[MS2] TiPdSi2 in P21/m, (100) surface, 9.7 Å film: density of states within about 0.2 eV of the Fermi level = 0.470 states/eV per atom
[DFT-PBE] FeNi₃(100) surface in I4/mmm, slab thickness = 5.3 Å: density of states within about 0.2 eV of the Fermi level = 1.247 states/eV per atom, spin polarisation near the Fermi level = -72.83 %, largest spin moment on one atom = 3.060 μB
[DFT-PBEsol] AuLa, (110) film, around 10 angstroms thick, outermost lanthanum swapped out for yttrium: density of states within about 0.2 eV of the Fermi level = 0.809 states/eV per atom
[PBE+rVV10L] NiPdSi₂ in Pmn2₁: density of states within about 0.2 eV of the Fermi level = 0.291 states/eV per atom